Calculated properties

We ran hybrid DFT (HSE06) on Nb<sub>4</sub>Au<sub>3</sub> [P6/mmm] and found that its elastic stiffness constant C<sub>44</sub> is 77.33 GPa, its VRH Poisson's ratio is 0.346, its longitudinal sound speed in the polycrystalline material is 4.645 km/s, its speed of sound (shear waves, polycrystal) is 2.255 km/s and its θ<sub>D</sub> from the mean sound velocity is 289.3 K.
We ran MACE-MPA-0 (machine-learned potential) on WTaNbRu<sub>3</sub> [P4mm] and found that its elastic stiffness constant C<sub>44</sub> is 51.34 GPa, its VRH Poisson's ratio is 0.343, its longitudinal sound speed in the polycrystalline material is 4.739 km/s, its speed of sound (shear waves, polycrystal) is 2.317 km/s and its θ<sub>D</sub> from the mean sound velocity is 309.1 K.
We ran DFT (PBEsol) on TaRh<sub>3</sub>Zn<sub>2</sub> [P4/mmm] and found that its elastic stiffness constant C<sub>44</sub> is 88.57 GPa, its VRH Poisson's ratio is 0.348, its longitudinal sound speed in the polycrystalline material is 4.970 km/s, its speed of sound (shear waves, polycrystal) is 2.398 km/s and its θ<sub>D</sub> from the mean sound velocity is 332.2 K.
When CaLaCdCu [F-43m] is calculated with DFT (PBEsol), the elastic stiffness constant C<sub>44</sub> is 24.77 GPa, the VRH Poisson's ratio is 0.311, the longitudinal sound speed in the polycrystalline material is 3.639 km/s, the speed of sound (shear waves, polycrystal) is 1.907 km/s and the θ<sub>D</sub> from the mean sound velocity is 216.6 K.
When HfSb2 [I4/mcm] is calculated with MACE-MPA-0 (machine-learned potential), the elastic stiffness constant C<sub>44</sub> is 52.57 GPa, the VRH Poisson's ratio is 0.311, the longitudinal sound speed in the polycrystalline material is 4.049 km/s, the speed of sound (shear waves, polycrystal) is 2.120 km/s and the θ<sub>D</sub> from the mean sound velocity is 245.2 K.
We ran MACE-MPA-0+D3(BJ) (machine-learned potential) on C6N6O3 [P63/m] and found that its elastic stiffness constant C<sub>44</sub> is 3.06 GPa and its VRH Poisson's ratio is 0.337.
We ran PET-MAD-S 1.6 (machine-learned potential) on La2Al2Te [R-3m] and found that its elastic stiffness constant C<sub>44</sub> is 38.87 GPa, its VRH Poisson's ratio is 0.253, its longitudinal sound speed in the polycrystalline material is 4.385 km/s, its speed of sound (shear waves, polycrystal) is 2.522 km/s and its θ<sub>D</sub> from the mean sound velocity is 270.8 K.
We ran MACE-MPA-0 (machine-learned potential) on Sn2AsTe [R-3m] and found that its elastic stiffness constant C<sub>44</sub> is 33.96 GPa, its VRH Poisson's ratio is 0.288, its longitudinal sound speed in the polycrystalline material is 3.508 km/s, its speed of sound (shear waves, polycrystal) is 1.914 km/s and its θ<sub>D</sub> from the mean sound velocity is 209.4 K.
We ran rVV10 on Sn<sub>2</sub>ScSbS<sub>5</sub> [R3m] and found that its elastic stiffness constant C<sub>44</sub> is 12.32 GPa and its VRH Poisson's ratio is 0.303.
We ran PET-OMat-S+D3(BJ) (machine-learned potential) on CsTl2NbTe4 [I-42m] and found that its elastic stiffness constant C<sub>44</sub> is 4.55 GPa, its VRH Poisson's ratio is 0.331, its longitudinal sound speed in the polycrystalline material is 1.973 km/s, its speed of sound (shear waves, polycrystal) is 0.992 km/s and its θ<sub>D</sub> from the mean sound velocity is 98.33 K.
We ran MACE-MPA-0 (machine-learned potential) on Ta<sub>2</sub>Mo<sub>3</sub>Ni [R-3m] and found that its elastic stiffness constant C<sub>44</sub> is 57.71 GPa, its VRH Poisson's ratio is 0.367, its longitudinal sound speed in the polycrystalline material is 5.249 km/s, its speed of sound (shear waves, polycrystal) is 2.406 km/s and its θ<sub>D</sub> from the mean sound velocity is 320.6 K.
When Ga<sub>5</sub>P<sub>3</sub>AsSb [R3m] is calculated with PET-MAD-S 1.6 (machine-learned potential), the elastic stiffness constant C<sub>44</sub> is 38.16 GPa, the VRH Poisson's ratio is 0.242, the estimated Vickers hardness (empirical correlation) is 6.376 GPa, the longitudinal sound speed in the polycrystalline material is 5.116 km/s, the speed of sound (shear waves, polycrystal) is 2.983 km/s and the θ<sub>D</sub> from the mean sound velocity is 349.8 K.
We ran PET-OMat-S (machine-learned potential) on SrCuGe<sub>3</sub> [I4mm] and found that its elastic stiffness constant C<sub>44</sub> is 34.12 GPa, its VRH Poisson's ratio is 0.334, its longitudinal sound speed in the polycrystalline material is 3.939 km/s, its speed of sound (shear waves, polycrystal) is 1.967 km/s and its θ<sub>D</sub> from the mean sound velocity is 239.6 K.
When CaAg<sub>2</sub>S<sub>2</sub> [P-3m1] is calculated with PET-OMAD-S+D3(BJ) (machine-learned potential), the elastic stiffness constant C<sub>44</sub> is 36.50 GPa, the VRH Poisson's ratio is 0.323, the longitudinal sound speed in the polycrystalline material is 4.584 km/s, the speed of sound (shear waves, polycrystal) is 2.344 km/s and the θ<sub>D</sub> from the mean sound velocity is 293.4 K.
We ran PET-OMAD-S (machine-learned potential) on Ca<sub>3</sub>Se<sub>2</sub>Te [P-3m1] and found that its elastic stiffness constant C<sub>44</sub> is 37.50 GPa, its VRH Poisson's ratio is 0.228, its longitudinal sound speed in the polycrystalline material is 4.531 km/s, its speed of sound (shear waves, polycrystal) is 2.689 km/s and its θ<sub>D</sub> from the mean sound velocity is 295.1 K.
When Nb4InSiC2 [P-6m2] is calculated with MACE-MPA-0 (machine-learned potential), the elastic stiffness constant C<sub>44</sub> is 95.63 GPa, the VRH Poisson's ratio is 0.290, the longitudinal sound speed in the polycrystalline material is 6.076 km/s, the speed of sound (shear waves, polycrystal) is 3.307 km/s and the θ<sub>D</sub> from the mean sound velocity is 444.6 K.
When MnGaSn [I4mm] is calculated with MACE-MPA-0 (machine-learned potential) (remark: not the ground state; doubtful: it relaxed to a cell whose proportions differ from the given one's by over 8%), the elastic stiffness constant C<sub>44</sub> is 19.18 GPa and the VRH Poisson's ratio is 0.372.
We ran MACE-MPA-0 (machine-learned potential) on RbAlO<sub>2</sub> [I-42d] and found that its elastic stiffness constant C<sub>44</sub> is 26.89 GPa, its VRH Poisson's ratio is 0.311, its longitudinal sound speed in the polycrystalline material is 5.428 km/s, its speed of sound (shear waves, polycrystal) is 2.843 km/s and its θ<sub>D</sub> from the mean sound velocity is 374.8 K.
We ran MACE-MPA-0 (machine-learned potential) on Sn<sub>2</sub>InN [R-3m] and found that its elastic stiffness constant C<sub>44</sub> is 9.65 GPa and its VRH Poisson's ratio is 0.374.
When Pt2CuIn [I4/mmm] is calculated with PET-OMat-S (machine-learned potential), the elastic stiffness constant C<sub>44</sub> is 60.78 GPa, the VRH Poisson's ratio is 0.352, the longitudinal sound speed in the polycrystalline material is 4.020 km/s, the speed of sound (shear waves, polycrystal) is 1.922 km/s and the θ<sub>D</sub> from the mean sound velocity is 256.3 K.
We ran PET-MAD-S 1.6 (machine-learned potential) on AuAgCl<sub>6</sub> [R-3] and found that its elastic stiffness constant C<sub>44</sub> is 14.98 GPa, its VRH Poisson's ratio is 0.274, its longitudinal sound speed in the polycrystalline material is 2.859 km/s, its speed of sound (shear waves, polycrystal) is 1.597 km/s and its θ<sub>D</sub> from the mean sound velocity is 182.8 K.
We ran PET-OMat-S (machine-learned potential) on BaAl2TiO6 [R-3] and found that its elastic stiffness constant C<sub>44</sub> is 62.14 GPa, its VRH Poisson's ratio is 0.201, its longitudinal sound speed in the polycrystalline material is 7.364 km/s, its speed of sound (shear waves, polycrystal) is 4.505 km/s and its θ<sub>D</sub> from the mean sound velocity is 616.0 K.
We ran PET-OMAD-S (machine-learned potential) on NbTaC2 [P4mm] and found that its elastic stiffness constant C<sub>44</sub> is 109.7 GPa, its VRH Poisson's ratio is 0.283, its longitudinal sound speed in the polycrystalline material is 6.598 km/s, its speed of sound (shear waves, polycrystal) is 3.631 km/s and its θ<sub>D</sub> from the mean sound velocity is 542.0 K.
We ran PET-OMAD-S (machine-learned potential) on TiAg<sub>2</sub>In [P4mm] and found that its elastic stiffness constant C<sub>44</sub> is 54.33 GPa, its VRH Poisson's ratio is 0.339, its longitudinal sound speed in the polycrystalline material is 4.160 km/s, its speed of sound (shear waves, polycrystal) is 2.055 km/s and its θ<sub>D</sub> from the mean sound velocity is 263.9 K.
We ran SevenNet-l3i5+D3(BJ) (machine-learned potential) on Sr<sub>4</sub>ZnS<sub>5</sub> [I4/mmm] and found that its elastic stiffness constant C<sub>44</sub> is 22.04 GPa, its VRH Poisson's ratio is 0.271, its longitudinal sound speed in the polycrystalline material is 4.946 km/s, its speed of sound (shear waves, polycrystal) is 2.773 km/s and its θ<sub>D</sub> from the mean sound velocity is 313.7 K.
When Pt<sub>3</sub>O<sub>8</sub> [R-3] is calculated with SevenNet-l3i5 (machine-learned potential), the elastic stiffness constant C<sub>44</sub> is 77.40 GPa, the VRH Poisson's ratio is 0.315, the longitudinal sound speed in the polycrystalline material is 5.281 km/s, the speed of sound (shear waves, polycrystal) is 2.745 km/s and the θ<sub>D</sub> from the mean sound velocity is 406.1 K.
When Mg5SSe4 [R3m] is calculated with PET-OMat-S (machine-learned potential), the elastic stiffness constant C<sub>44</sub> is 13.61 GPa, the VRH Poisson's ratio is 0.346, the longitudinal sound speed in the polycrystalline material is 4.755 km/s, the speed of sound (shear waves, polycrystal) is 2.307 km/s and the θ<sub>D</sub> from the mean sound velocity is 260.0 K.
When HfIr<sub>4</sub>Al<sub>3</sub> [P4/mmm] is calculated with PET-OMat-S (machine-learned potential), the elastic stiffness constant C<sub>44</sub> is 98.03 GPa, the VRH Poisson's ratio is 0.294, the longitudinal sound speed in the polycrystalline material is 4.985 km/s, the speed of sound (shear waves, polycrystal) is 2.692 km/s and the θ<sub>D</sub> from the mean sound velocity is 364.4 K.
When Hg4SSe2Te [I-42m] is calculated with PET-OMat-S (machine-learned potential), the elastic stiffness constant C<sub>44</sub> is 21.04 GPa, the maximum zone-centre vibrational frequency of the computational cell is 212.7 1/cm, the VRH Poisson's ratio is 0.350, the longitudinal sound speed in the polycrystalline material is 2.795 km/s, the speed of sound (shear waves, polycrystal) is 1.343 km/s and the θ<sub>D</sub> from the mean sound velocity is 142.8 K.
We ran PET-OMat-S (machine-learned potential) on LaYAl<sub>2</sub> [P4/mmm] and found that its elastic stiffness constant C<sub>44</sub> is 55.00 GPa and its VRH Poisson's ratio is 0.268.
When YAgS2 [P-3m1] is calculated with hybrid DFT (HSE06), the elastic stiffness constant C<sub>44</sub> is -1.48 GPa.
When Cs<sub>2</sub>KOCl [P4/mmm] is calculated with SevenNet-l3i5 (machine-learned potential), the elastic stiffness constant C<sub>44</sub> is 5.34 GPa, the VRH Poisson's ratio is 0.315, the longitudinal sound speed in the polycrystalline material is 2.682 km/s, the speed of sound (shear waves, polycrystal) is 1.395 km/s and the θ<sub>D</sub> from the mean sound velocity is 140.2 K.